Compound & Space group & Case & Method & Remark & Result \\
\hline
Zr2CoNiSb2 & Fdd2 & - & r²SCAN & - & density of states within about 0.4 eV of the Fermi level 0.459 states/eV per atom \\
Hf2GaN & R-3m & Ta(Hf), 1 out of 14 & HSE06 & - & density of states within about 0.4 eV of the Fermi level 0.289 states/eV per atom \\
BaZnAlSi2 & I-4m2 & neutral Ba vacancy, 25-atom cell & r2SCAN+SOC & - & density of states within about 0.4 eV of the Fermi level 0.268 states/eV per atom \\
TaSn2SSe5 & Cm & F(i)⁰, 27-atom host supercell & rev-vdW-DF2 & - & density of states within about 0.4 eV of the Fermi level 0.255 states/eV per atom \\
Zr2RuPd & P4/mmm & Zr(Pd)⁰, 32-atom host supercell & HSE06 & - & density of states within about 0.4 eV of the Fermi level 0.680 states/eV per atom \\
MgWRh6 & P4/mmm & - & LDA & - & density of states within about 0.4 eV of the Fermi level 0.868 states/eV per atom \\
ZrRh6Ge4 & P-6m2 & - & GGA-PBEsol & - & density of states within about 0.4 eV of the Fermi level 0.471 states/eV per atom; shear modulus (Hill average) 80.50 GPa; Young's modulus (Hill average) 214.9 GPa; elastic constant C11 319.4 GPa; elastic constant C12 155.7 GPa; elastic constant C13 178.1 GPa \\
Ag2Cu3Al8 & Cmmm & In substituting for Ag, 1 in 4 & GGA-PBEsol & - & density of states within about 0.4 eV of the Fermi level 0.291 states/eV per atom \\
Ti2Sn & I4/mmm & - & r2SCAN+D3(BJ) & - & density of states within about 0.4 eV of the Fermi level 0.914 states/eV per atom \\
NbW3Si8 & P4/mmm & - & r2SCAN-L & - & density of states within about 0.4 eV of the Fermi level 0.201 states/eV per atom \\
Hf2ZrNi & P4/mmm & Co(Ni), 1 out of 8 & GGA-PBEsol & - & density of states within about 0.4 eV of the Fermi level 0.910 states/eV per atom \\
Cu2ZrTe3 & C2/m & - & HSE06 & doubtful: the average over energy may be far from the value at the Fermi level itself, and can even change the other way & density of states within about 0.4 eV of the Fermi level 0.028 states/eV per atom \\
Zr3NbC2N2 & P-6m2 & Sb substituting for Nb, 1 in 4 & HSE06 & - & density of states within about 0.4 eV of the Fermi level 0.266 states/eV per atom \\
La3SnSb2 & Immm & - & GGA-PBEsol & - & density of states within about 0.4 eV of the Fermi level 0.591 states/eV per atom \\
WMoRh2Co4 & Amm2 & Fe(Mo), 1 out of 4 & HSEsol & - & density of states within about 0.4 eV of the Fermi level 0.414 states/eV per atom; spin polarisation near the Fermi level -2.07 %; net spin moment of the cell 23.93 μB; largest spin moment on one atom 3.439 μB \\
Rh3Sn4 & R-3m & Ag(Rh) (next to 2 Rh and 6 Sn), 1 out of 12 & GGA-PBEsol & - & density of states within about 0.4 eV of the Fermi level 0.415 states/eV per atom \\